Calculated properties

Q: What does HSE06 give for zincite (zinc oxide) (biaxially strained by -3% in the (10-10) plane)?
A: The lowest zone-center optical phonon frequency (negative if imaginary) is 94.22 cm⁻¹.

Q: What does HSE06 give for tetragonal CaPdGa6 (P4/mmm, #123)?
A: The density of states within about 0.2 eV of the Fermi energy is 0.252 states/eV per atom, the G_VRH is 31.06 GPa, the polycrystalline Young's modulus (Hill) is 81.28 GPa, the C11 is 117.3 GPa, the C12 is 31.35 GPa and the C13 is 54.51 GPa.

Q: What does r2SCAN+rVV10 give for trigonal IrPt2Al2 (P-3m1, #164) (external pressure of 10 GPa)?
A: The volume per atom is 14.4 Å3/atom.

Task: estimate the r2SCAN+D3(BJ) result for HfTiS4 (P-3m1) (+2.4% biaxial strain in the (0001) plane).
Answer: out-of-plane strain normal to (0001) -1.090 %

Q: What does PBE0-1/3 give for orthorhombic GaAl3Sb3As (Pmm2, #25) (biaxially strained by -1.5% in the (100) plane)?
A: The volume per atom is 26.8 Å3/atom.

Task: estimate the SOGGA result for trigonal Re3SnS6Se2 (P3m1, #156) (remark: doubtful: it includes the strain energy of another functional's geometry).
Answer: formation enthalpy -0.19 eV per atom

Q: What does GLLB-SC give for monoclinic Zn3NCl2I (Pm, #6)?
A: The calculated Eg^dir is 2.410 eV.

Task: estimate the PBEsol result for orthorhombic GaAl3Sb4 (Pmm2, #25).
Answer: volume per atom 29.0 Å3/atom

Q: What does GFN1-xTB (tight binding) give for orthorhombic In3P2As (C222, #21) (remark: without LO-TO splitting)?
A: The ω_max(Γ) is 337 cm⁻¹.

Q: What does evGW0@r2SCAN give for monoclinic ZnAlSiN3 (P2_1, #4)?
A: The calculated bandgap energy is 5.42 eV.

Task: estimate the r2SCAN+D3(BJ) result for monoclinic Na2LaYSe4 (P2/m, #10) (remark: doubtful: it includes the strain energy of another functional's geometry).
Answer: formation enthalpy -2.02 eV per atom

Task: estimate the vdW-DF-C09 result for Ni2Co3Pd (P-6m2).
Answer: calculated bandgap energy 0.00 eV